We ran DFT (PBEsol) on CaSr2BaSe4 (Cmmm) and found that its maximum zone-centre vibrational frequency of the computational cell is 196.7 cm^-1, its ΔE_mix vs. Cmmm Ba3CaSe4 and Cmmm Sr3CaSe4 is -3.214 meV/atom, its hole effective mass (harmonic mean over directions) is 0.408 m₀, its shear modulus (VRH average) is 27.89 GPa, its aggregate Young's modulus Y (VRH) is 69.44 GPa and its Poisson's ratio (Voigt–Reuss–Hill average) is 0.245.
We ran r2SCAN meta-GGA on cubic boron nitride (+3.6% [111] uniaxial strain, lateral dimensions fixed) and found that its ⟨dNN⟩ is 1.569 Å, its shortest N–X distance (X in the first shell) is 1.569 Å and its d_max from N to its first coordination shell is 1.626 Å.